DFT results

baddeleyite-type HfO2, Fe dopant on a Hf site, charge +1, spin 5/2, about C1 symmetry, nucleus: O with 1 Fe at 2.05 Å and 3 Hf at 2.10 to 2.22 Å, 2.05 Å from the atom with the most spin | hybrid DFT (HSE06) | net p spin on the atom (in its PAW sphere) 0.098 electrons
GaInO4Zn (P2/m, No. 10), H-O pair (H_i–O_i), Ga and Zn ordered in rows, charge 0, spin 1/2, about C1 symmetry, nucleus: O with 1 H at 0.97 Å, 1 Ga at 1.86 Å and 2 Zn at 1.97 to 2.20 Å, part of the defect, 2.23 Å from the atom with the most spin | hybrid DFT (HSE06) (remark: this charge is never the stable one) | net p spin on the atom (in its PAW sphere) 0.115 electrons
α-quartz O2Si (P3_221, No. 154), Mg-N pair (Mg_Si–N_O), charge 0, spin 1/2, about C1 symmetry, nucleus: O with 1 N at 1.34 Å and 1 Si at 1.71 Å, 1.34 Å from the atom with the most spin | hybrid DFT (HSE06) | net p spin on the atom (in its PAW sphere) 0.164 electrons
α-Al2O3 (R-3c), C on O's site next to N on O's site, charge +2, spin 1/2, about C1 symmetry, nucleus: N with 1 C at 1.41 Å and 4 Al at 1.92 to 2.25 Å, part of the defect, 1.41 Å from the atom with the most spin | hybrid DFT (HSE06) | net p spin on the atom (in its PAW sphere) 0.083 electrons
MgO (Fm-3m), P on O's site, charge +2, spin 1/2, about C2 symmetry, nucleus: O with 6 Mg at 2.09 to 2.18 Å, 2.84 Å from the atom with the most spin, mean of 2 alike | hybrid DFT (HSE06) (remark: this charge is never the stable one) | net p spin on the atom (in its PAW sphere) 0.029 electrons
beta-Si3N4 (P63/m), C on N's site next to interstitial O, charge +2, spin 1/2, on the N site with 3 Si at a mean 1.73 Å, about C1 symmetry, nucleus: N with 3 Si at 1.70 to 1.77 Å, 2.87 Å from the atom with the most spin | hybrid DFT (HSE06) | net p spin on the atom (in its PAW sphere) 0.022 electrons
Si2N2O (Cmc21), Zn on Si's site, charge -1, spin 1/2, about C1 symmetry, nucleus: O with 2 Si at 1.62 to 1.63 Å, 2.71 Å from the atom with the most spin | hybrid DFT (HSE06) | net p spin on the atom (in its PAW sphere) 0.020 electrons
OZn, N dopant on an O site, charge +1, spin 1, about C1 symmetry, nucleus: O with 4 Zn at 1.96 to 1.99 Å, 3.12 Å from the atom with the most spin | hybrid DFT (HSE06) (remark: this charge is never the stable one) | net p spin on the atom (in its PAW sphere) 0.035 electrons
bixbyite In2O3, In vacancy, charge +1, spin 1, on the In site with 6 O at a mean 2.19 Å, about C1 symmetry, nucleus: O with 3 In at 2.07 to 2.13 Å, 2.98 Å from the atom with the most spin | hybrid DFT (HSE06) (remark: a lower, rearranged state exists; the state is in doubt) | net p spin on the atom (in its PAW sphere) 0.031 electrons
GaN, Al-vacancy pair (Al_Ga–V_Ga), charge 0, spin 3/2, about Cs symmetry, nucleus: N with 3 Ga at 1.92 to 1.93 Å, with the most spin, mean of 2 alike | hybrid DFT (HSE06) | net p spin on the atom (in its PAW sphere) 0.464 electrons
monoclinic Ga2O3, N at an interstitial site, charge +1, spin 1, about Cs symmetry, nucleus: O with 1 N at 1.22 Å and 1 Ga at 2.01 Å, 1.22 Å from the atom with the most spin | hybrid DFT (HSE06) | net p spin on the atom (in its PAW sphere) 0.524 electrons
hafnon (HfO4Si), Ge dopant on a Hf site, charge -1, spin 1/2, about C2v symmetry, nucleus: O with 1 Si at 1.62 Å, 1 Ge at 2.10 Å and 1 Hf at 2.12 Å, 2.1 Å from the atom with the most spin, mean of 2 alike | hybrid DFT (HSE06) (remark: this charge is never the stable one) | net p spin on the atom (in its PAW sphere) 0.030 electrons
rutile GeO2 (P4_2/mnm, No. 136), Ge vacancy, charge -1, spin 1/2, about Cs symmetry, nucleus: O with 1 O at 1.33 Å, part of the defect and with the most spin | hybrid DFT (HSE06) (remark: the state is in doubt) | net p spin on the atom (in its PAW sphere) 0.653 electrons
AlN, C dopant on an Al site, charge -2, spin 1/2, about Cs symmetry, nucleus: N with 4 Al at 1.83 to 1.89 Å, 2.75 Å from the atom with the most spin | hybrid DFT (HSE06) (remark: this charge is never the stable one) | net p spin on the atom (in its PAW sphere) 0.013 electrons
baddeleyite (O2Zr), Ti dopant on a Zr site, charge +1, spin 1/2, about C1 symmetry, nucleus: O with 3 Zr at 2.04 to 2.17 Å, 2.77 Å from the atom with the most spin | hybrid DFT (HSE06) (remark: a lower, rearranged state exists) | net p spin on the atom (in its PAW sphere) 0.029 electrons
BN (F-43m, No. 216), B interstitial, charge +2, spin 1/2, about C3v symmetry, nucleus: N with 5 B at 1.48 to 1.71 Å, 1.48 Å from the atom with the most spin, mean of 3 alike | hybrid DFT (HSE06) (remark: this charge is never the stable one) | net p spin on the atom (in its PAW sphere) 0.017 electrons